DFT results

According to WC, In5AlAs5P in Pmm2, orthorhombic (remark: doubtful: it includes the strain energy of another functional's geometry) has an E_mix (ref. In5AlP6 and In5AlAs6, both Pmm2) of 2.357 meV per atom.